Calculated properties

Formula	Symmetry	Method	Result
rhombohedral Na4ScIn3S8	R-3m, rhombohedral	r2SCAN shifted to the HSE06 gap	refractive index in the long-wavelength limit 2.35; high-frequency dielectric constant ε_∞ 5.50; n at 589 nm 2.48; long-wavelength birefringence 0.132; Δn(589 nm) 0.179; energy at which direct absorption first reaches 1 per micrometre 3.02 eV
tetragonal Na5CuO2S	P4/mmm, tetragonal	r2SCAN shifted to the HSE06 gap	refractive index in the long-wavelength limit 1.74; high-frequency dielectric constant ε_∞ 3.03; n at 589 nm 1.80; long-wavelength birefringence 0.010; Δn(589 nm) 0.004; Abbe's number 18
K2Cu3Ge5O14	P-1	r2SCAN shifted to the HSE06 gap	refractive index in the long-wavelength limit 1.75; high-frequency dielectric constant ε_∞ 3.05; n at 589 nm 1.78; long-wavelength birefringence 0.110; Δn(589 nm) 0.129; Abbe's number 31
K2(H6TeO6)(NO3)2·2H2O	P21/c	r2SCAN shifted to the HSE06 gap	refractive index in the long-wavelength limit 1.55; high-frequency dielectric constant ε_∞ 2.39; n at 589 nm 1.56; long-wavelength birefringence 0.157; Δn(589 nm) 0.167; Abbe's number 51